{"compound": "PbSn2GeTe4", "space_group": "Cm", "system": "temperature: 600, bands: hse06, carriers: holes, doping: 19", "method": "AMSET without the carriers' screening of phonons (r2SCAN's bands fitted to HSE06's, with spin-orbit coupling)", "fraction of hole scattering due to polar phonons in the pure crystal at 600 K [%]": 71, "polar optical phonon scattering rate of holes in the pure crystal at 600 K [per ps]": 51.2, "p-type Seebeck coefficient S (10¹⁹ cm⁻³, 600 K, AMSET) [μV K⁻¹]": 357}
{"compound": "β-InSe", "space_group": "P63/mmc", "method": "AMSET without the carriers' screening of phonons (r2SCAN's bands fitted to HSE06's, with spin-orbit coupling)", "fraction of hole scattering due to polar phonons in the pure crystal at 600 K [%]": 90, "p-type power factor anisotropy at 600 K (AMSET, best-axis peak over worst-axis value at the same doping)": 4.7, "(S²σ)_max for hole doping along the highest-PF axis (AMSET, T = 600 K) [μW/(cm K²)]": 16.8, "electrical conductivity σ computed with AMSET for 10¹⁹ cm⁻³ hole doping at 600 K [S/cm]": 47, "hole mobility at p = 10¹⁹ cm⁻³ and 600 K (AMSET) [cm²/Vs]": 30}
{"compound": "AgZn2BO4", "space_group": "I-42m", "method": "AMSET without the carriers' screening of phonons (r2SCAN's bands fitted to HSE06's, with spin-orbit coupling)", "fraction of hole scattering due to polar phonons in the pure crystal at 600 K [%]": 92, "p-type power factor anisotropy at 600 K (AMSET, best-axis peak over worst-axis value at the same doping)": 7.4, "(S²σ)_max for hole doping along the highest-PF axis (AMSET, T = 600 K) [μW/(cm K²)]": 9.2, "electrical conductivity σ computed with AMSET for 10¹⁹ cm⁻³ hole doping at 600 K [S/cm]": 3, "hole mobility at p = 10¹⁹ cm⁻³ and 600 K (AMSET) [cm²/Vs]": 2}
{"compound": "Rb2CdZn2Sn2Sb6", "space_group": "I-42m", "system": "temperature: 600, bands: hse06, carriers: holes, doping: 19", "method": "AMSET without the carriers' screening of phonons (r2SCAN's bands fitted to HSE06's, with spin-orbit coupling)", "fraction of hole scattering due to polar phonons in the pure crystal at 600 K [%]": 81, "polar optical phonon scattering rate of holes in the pure crystal at 600 K [per ps]": 50.0, "electrical conductivity σ computed with AMSET for 10¹⁹ cm⁻³ hole doping at 600 K [S/cm]": 73, "p-type Seebeck coefficient S (10¹⁹ cm⁻³, 600 K, AMSET) [μV K⁻¹]": 463}
{"compound": "CdZnSb2", "space_group": "Pca21", "method": "AMSET without the carriers' screening of phonons (r2SCAN's bands fitted to HSE06's, with spin-orbit coupling)", "fraction of hole scattering due to polar phonons in the pure crystal at 600 K [%]": 95, "p-type power factor anisotropy at 600 K (AMSET, best-axis peak over worst-axis value at the same doping)": 2.2, "(S²σ)_max for hole doping along the highest-PF axis (AMSET, T = 600 K) [μW/(cm K²)]": 46.7, "electrical conductivity σ computed with AMSET for 10¹⁹ cm⁻³ hole doping at 600 K [S/cm]": 210, "hole mobility at p = 10¹⁹ cm⁻³ and 600 K (AMSET) [cm²/Vs]": 131}
{"compound": "Ga2Te5", "space_group": "I4/m", "system": "temperature: 600, carriers: holes, doping: 19", "method": "DFT (r2SCAN)", "fraction of hole scattering due to polar phonons in the pure crystal at 600 K [%]": 87, "polar optical phonon scattering rate of holes in the pure crystal at 600 K [per ps]": 132.5, "electrical conductivity σ computed with AMSET for 10¹⁹ cm⁻³ hole doping at 600 K [S/cm]": 30, "deformation potential constant for holes [eV]": 1.8, "high-frequency dielectric constant used as input to AMSET": 13.1}
{"compound": "NaSb5Te8", "space_group": "P2/m", "system": "temperature: 600, bands: hse06, carriers: holes, doping: 19", "method": "AMSET without the carriers' screening of phonons (r2SCAN's bands fitted to HSE06's, with spin-orbit coupling)", "fraction of hole scattering due to polar phonons in the pure crystal at 600 K [%]": 89, "polar optical phonon scattering rate of holes in the pure crystal at 600 K [per ps]": 95.7, "electrical conductivity σ computed with AMSET for 10¹⁹ cm⁻³ hole doping at 600 K [S/cm]": 42, "p-type Seebeck coefficient S (10¹⁹ cm⁻³, 600 K, AMSET) [μV K⁻¹]": 288}
{"compound": "ZrI2", "space_group": "P63/mmc", "system": "temperature: 600, bands: hse06, carriers: holes, doping: 19", "method": "AMSET without the carriers' screening of phonons (r2SCAN's bands fitted to HSE06's, with spin-orbit coupling)", "fraction of hole scattering due to polar phonons in the pure crystal at 600 K [%]": 72, "polar optical phonon scattering rate of holes in the pure crystal at 600 K [per ps]": 1.1, "p-type Seebeck coefficient S (10¹⁹ cm⁻³, 600 K, AMSET) [μV K⁻¹]": 407}
{"compound": "BiSbTe3", "space_group": "P21/m", "system": "temperature: 600, bands: hse06, carriers: holes, doping: 19", "method": "AMSET without the carriers' screening of phonons (r2SCAN's bands fitted to HSE06's, with spin-orbit coupling)", "fraction of hole scattering due to polar phonons in the pure crystal at 600 K [%]": 81, "polar optical phonon scattering rate of holes in the pure crystal at 600 K [per ps]": 68.5, "electrical conductivity σ computed with AMSET for 10¹⁹ cm⁻³ hole doping at 600 K [S/cm]": 247, "p-type Seebeck coefficient S (10¹⁹ cm⁻³, 600 K, AMSET) [μV K⁻¹]": 150}
{"compound": "Cu4MgNb2Te8", "space_group": "I-42m", "method": "AMSET without the carriers' screening of phonons (r2SCAN's bands fitted to HSE06's, with spin-orbit coupling)", "fraction of hole scattering due to polar phonons in the pure crystal at 600 K [%]": 93, "p-type power factor anisotropy at 600 K (AMSET, best-axis peak over worst-axis value at the same doping)": 32.2, "(S²σ)_max for hole doping along the highest-PF axis (AMSET, T = 600 K) [μW/(cm K²)]": 20.4, "electrical conductivity σ computed with AMSET for 10¹⁹ cm⁻³ hole doping at 600 K [S/cm]": 42, "hole mobility at p = 10¹⁹ cm⁻³ and 600 K (AMSET) [cm²/Vs]": 26}
{"compound": "SnGeTe2", "space_group": "R3m", "system": "temperature: 600, bands: hse06, carriers: holes, doping: 19", "method": "AMSET without the carriers' screening of phonons (r2SCAN's bands fitted to HSE06's, with spin-orbit coupling)", "fraction of hole scattering due to polar phonons in the pure crystal at 600 K [%]": 69, "polar optical phonon scattering rate of holes in the pure crystal at 600 K [per ps]": 52.1, "electrical conductivity σ computed with AMSET for 10¹⁹ cm⁻³ hole doping at 600 K [S/cm]": 138, "p-type Seebeck coefficient S (10¹⁹ cm⁻³, 600 K, AMSET) [μV K⁻¹]": 318}
{"compound": "MgHgSn2P4", "space_group": "I-4", "method": "AMSET without the carriers' screening of phonons (r2SCAN's bands fitted to HSE06's, with spin-orbit coupling)", "fraction of hole scattering due to polar phonons in the pure crystal at 600 K [%]": 91, "p-type power factor anisotropy at 600 K (AMSET, best-axis peak over worst-axis value at the same doping)": 1.0, "(S²σ)_max for hole doping along the highest-PF axis (AMSET, T = 600 K) [μW/(cm K²)]": 35.7, "electrical conductivity σ computed with AMSET for 10¹⁹ cm⁻³ hole doping at 600 K [S/cm]": 46, "hole mobility at p = 10¹⁹ cm⁻³ and 600 K (AMSET) [cm²/Vs]": 29}
{"compound": "CdTe3", "space_group": "Cc", "system": "temperature: 600, bands: hse06, carriers: holes, doping: 19", "method": "AMSET without the carriers' screening of phonons (r2SCAN's bands fitted to HSE06's, with spin-orbit coupling)", "fraction of hole scattering due to polar phonons in the pure crystal at 600 K [%]": 81, "polar optical phonon scattering rate of holes in the pure crystal at 600 K [per ps]": 110.4, "electrical conductivity σ computed with AMSET for 10¹⁹ cm⁻³ hole doping at 600 K [S/cm]": 34, "p-type Seebeck coefficient S (10¹⁹ cm⁻³, 600 K, AMSET) [μV K⁻¹]": 473}
{"compound": "ZrSn2Se4", "space_group": "Pbam", "method": "AMSET without the carriers' screening of phonons (r2SCAN's bands fitted to HSE06's, with spin-orbit coupling)", "fraction of hole scattering due to polar phonons in the pure crystal at 600 K [%]": 95, "p-type power factor anisotropy at 600 K (AMSET, best-axis peak over worst-axis value at the same doping)": 7.7, "(S²σ)_max for hole doping along the highest-PF axis (AMSET, T = 600 K) [μW/(cm K²)]": 13.5, "electrical conductivity σ computed with AMSET for 10¹⁹ cm⁻³ hole doping at 600 K [S/cm]": 15, "hole mobility at p = 10¹⁹ cm⁻³ and 600 K (AMSET) [cm²/Vs]": 10}
{"compound": "CdIn6As4Se4", "space_group": "F-43m", "system": "temperature: 600, bands: hse06, carriers: holes, doping: 19", "method": "AMSET without the carriers' screening of phonons (r2SCAN's bands fitted to HSE06's, with spin-orbit coupling)", "fraction of hole scattering due to polar phonons in the pure crystal at 600 K [%]": 88, "polar optical phonon scattering rate of holes in the pure crystal at 600 K [per ps]": 76.9, "electrical conductivity σ computed with AMSET for 10¹⁹ cm⁻³ hole doping at 600 K [S/cm]": 46, "p-type Seebeck coefficient S (10¹⁹ cm⁻³, 600 K, AMSET) [μV K⁻¹]": 362}
{"compound": "CdZn2O3", "space_group": "Cc", "method": "AMSET without the carriers' screening of phonons (r2SCAN's bands fitted to HSE06's, with spin-orbit coupling)", "fraction of hole scattering due to polar phonons in the pure crystal at 600 K [%]": 83, "p-type power factor anisotropy at 600 K (AMSET, best-axis peak over worst-axis value at the same doping)": 1.1, "(S²σ)_max for hole doping along the highest-PF axis (AMSET, T = 600 K) [μW/(cm K²)]": 12.9, "electrical conductivity σ computed with AMSET for 10¹⁹ cm⁻³ hole doping at 600 K [S/cm]": 5, "hole mobility at p = 10¹⁹ cm⁻³ and 600 K (AMSET) [cm²/Vs]": 3}